Calculated properties

| crystal | case | functional | remark | stable charge state q at E_F = E_V (amorphous Al2O3) [e] | thermodynamically stable charge state for E_F at the a-Al2O3 CBM [e] |
|---|---|---|---|---|---|
| interstitial O near the interface of amorphous Al2O3 on amorphous SiO2 | 0.5 Å into the amorphous Al2O3 from interface 2, bonded to 1 O + 1 Si at charge +1, bonded to 1 Al + 1 Si at charge -2 | r2SCAN | one site in one model; shallow levels aren't counted; the defect moves or rebonds away from this site | 1 | -2 |